formula & theory & remark & computed band gap of the dielectric [eV] \\
\hline
a-Ge0.7Zr0.3O2/ML WS2 & dielectric-dependent PBE0 & a learned potential made the glass; this method failed its lab check & 6.341 \\
a-Hf0.9Ti0.1O2/Ga2AsSb & dielectric-dependent PBE0 & a learned potential made the glass; this method failed its lab check & 5.824 \\
amorphous Si0.5Zn0.5O0.91N0.39 on Si & dielectric-dependent PBE0 & a learned potential made the glass; this method failed its lab check & 4.890 \\
a-Sc0.7Ta0.3O1.8/GaN & dielectric-dependent PBE0 & a learned potential made the glass & 5.846 \\
amorphous Ta0.8Ba0.2O2.2 on SiGe3 & dielectric-dependent PBE0 & a learned potential made the glass; this method failed its lab check & 5.702 \\
amorphous Mg0.7Y0.3O0.84N0.21 on 4H-SiC & dielectric-dependent PBE0 & a learned potential made the glass & 4.020 \\
a-Si0.6Al0.4N1.2/GaN & dielectric-dependent PBE0 & a learned potential made the glass & 4.328 \\
amorphous Ge0.9Al0.1O1.95 on InAs & dielectric-dependent PBE0 & a learned potential made the glass; this method failed its lab check & 6.755 \\
a-Al0.5Y0.5O1.09N0.27/GaN & dielectric-dependent PBE0 & a learned potential made the glass & 4.893 \\
amorphous B0.8Ti0.2O1.16N0.29 on GaN & dielectric-dependent PBE0 & a learned potential made the glass & 5.921 \\
amorphous SnTiO4 on GaN & dielectric-dependent PBE0 & a learned potential made the glass & 4.483 \\
a-Ge0.6Al0.4O1.8/GaN & dielectric-dependent PBE0 & a learned potential made the glass & 6.664 \\
a-HfMgO3/ML MoTe2 & dielectric-dependent PBE0 & a learned potential made the glass; this method failed its lab check & 6.166 \\
a-Lu2O3/Ga2AsSb & dielectric-dependent PBE0 & a learned potential made the glass; this method failed its lab check & 5.494 \\
a-Ca0.7Ti0.3O1.3/GaN & dielectric-dependent PBE0 & a learned potential made the glass & 5.762 \\
a-Nb0.7Er0.3O2.2/4H-SiC & dielectric-dependent PBE0 & a learned potential made the glass; 4f levels left out & 5.183 \\
a-ZrO2/ML MoTe2 & dielectric-dependent PBE0 & a learned potential made the glass; this method failed its lab check & 5.448 \\
amorphous Si0.6Mg0.4O1.6 on Si & dielectric-dependent PBE0 & a learned potential made the glass; this method failed its lab check & 8.004 \\
a-Al0.8Ca0.2O1.4/ML WSe2 & dielectric-dependent PBE0 & a learned potential made the glass; this method failed its lab check & 6.987 \\
a-Nb0.8Si0.2O2.06N0.23/GaN & dielectric-dependent PBE0 & a learned potential made the glass & 4.842 \\
a-Hf0.6Zr0.4O2/GaN & dielectric-dependent PBE0 & a learned potential made the glass & 5.797 \\
amorphous AlGaO3 on GaAs & dielectric-dependent PBE0 & a learned potential made the glass; this method failed its lab check & 5.827 \\
a-Al0.8Nd0.2O1.5/4H-SiC & dielectric-dependent PBE0 & a learned potential made the glass; 4f levels left out & 6.722 \\
a-Si0.7La0.3O1.85/4H-SiC & dielectric-dependent PBE0 & a learned potential made the glass & 7.902 \\
a-Al0.6Hf0.4O1.24N0.31/SiGe3 & dielectric-dependent PBE0 & a learned potential made the glass; this method failed its lab check & 5.504 \\
a-HfMgO3/ML WSe2 & dielectric-dependent PBE0 & a learned potential made the glass; this method failed its lab check & 6.166 \\
a-MgO/SiGe & dielectric-dependent PBE0 & a learned potential made the glass; this method failed its lab check & 5.660 \\
amorphous Al0.8Si0.2O0.97N0.42 on 4H-SiC & dielectric-dependent PBE0 & a learned potential made the glass & 5.904 \\
a-Ti0.9Lu0.1O1.95/ML MoSe2 & dielectric-dependent PBE0 & a learned potential made the glass; this method failed its lab check & 4.730 \\
a-Al0.8Zr0.2O1.6/4H-SiC & dielectric-dependent PBE0 & a learned potential made the glass & 6.920 \\
a-Al0.7Si0.3N1.1/GaN & dielectric-dependent PBE0 & a learned potential made the glass & 4.214 \\
a-B2Ge2O7/4H-SiC & dielectric-dependent PBE0 & a learned potential made the glass & 8.302 \\